Compound & Symmetry & Case & Method & Remark & Conduction-band effective mass [mₑ] \\
\hline
BaHfAsPO$_{8}$ & Cm, #8 & - & DFT-PBEsol & doubtful & 1.56 \\
SnFBr & C2/m, #12 & - & optB88-vdW & - & 0.59 \\
CsKP$_{3}$ & Fmmm, #69 & - & MS-PBEl & - & 1.39 \\
CaSn2S3 & I4/mmm & - & WC & doubtful: the gap is so narrow that the bands may be inverted & 0.08 \\
Y2C3N6 & C2/m & +2.4% biaxial strain in the (001) plane, other dimensions held & SCAN & - & 0.80 \\
Pb$_{2}$Cd$_{2}$SSe$_{3}$ & Cm, #8 & at 4.5 gigapascals & WC & doubtful & 0.19 \\
C$_{12}$H$_{10}$Cl$_{2}$CdN$_{2}$O$_{4}$ & P$\bar{1}$, #2 & - & r2SCAN+D3(BJ) & doubtful & 5.81 \\
MgIn$_{2}$HfO$_{6}$ & R$\bar{3}$, #148 & -1.5% axial strain in the [1$\bar{1}$00] direction & DFT-HSE06 & - & 0.36 \\
Ga$_{7}$AlTe$_{2}$Se$_{6}$ & P3m1, #156 & -2% axial strain in the [1$\bar{1}$00] direction & GLLB-SC & - & 0.44 \\
Cd$_{2}$SO$_{4}$ & P2/c, #13 & - & DFT-r2SCAN & - & 0.37 \\
carbon dioxide & P4$_{2}$/mnm, #136 & at 2 gigapascals & HSE06+D3 & - & 0.72 \\
Sr$_{3}$SiN$_{3}$ & R$\bar{3}$, #148 & - & DFT-PBEsol & doubtful: the gap is so narrow that the bands may be inverted & 1.91 \\
HfPtS$_{4}$ & C2/m, #12 & - & rev-vdW-DF2 & - & 0.38 \\
C$_{14}$H$_{8}$Se$_{2}$ & P2$_{1}$/c, #14 & +2% equibiaxial strain in (100) & TASK & - & 2.57 \\
C$_{24}$H$_{12}$Cl$_{6}$ & P$\bar{1}$, #2 & - & TASK & doubtful & 2.81 \\
BeZn$_{3}$S$_{4}$ & P$\bar{4}$3m, #215 & - & DFT-PBEsol & - & 0.23 \\